crystal & symmetry & system & theory & result \\
\hline
ZrSnSe$_4$ & - & freestanding sheet & DFT-LDA & density of states within about 0.2 eV of the Fermi energy 0.202 states/eV per atom; mean in-plane stiffness (2D Young's modulus) 48.12 N/m \\
W4Mo & R-3m & - & GGA-PBE & density of states within about 0.2 eV of the Fermi energy 0.456 states/eV per atom \\